First-principles data

## CoSi2 in Fm-3m, free-standing 1.2 nm diameter [100] nanowire, 48 atoms per repeat, as Co16Si32
PBEsol on rescaled r²SCAN geometries results
remark: not checked against measurements
E − E_bulk per atom at 0 K: 0.589 eV per atom
excess energy per unit nominal surface area at 0 K: 2.26 J m-2

## bare TiN(100) surface, MoOF4 adsorbed on a full inhibitor layer of acetic acid (bound by AcOH → C2H3O2* + ½ H2; 5.6 per nm²), less one molecule per cell,, in-plane cell area 1.78 nm²
transition-state theory on rev-vdW-DF2//r²SCAN+rVV10 results
remark: not checked against measurements; with estimated vibrations
activation energy of non-dissociative desorption at 400 °C (Arrhenius): 2.71 eV
log10(k_des/s⁻¹) for molecular desorption at 250 °C: -7.8
log10(k_des/s⁻¹) for molecular desorption at 400 °C: -1.9
log10(k_des/s⁻¹) for molecular desorption at 550 °C: 1.8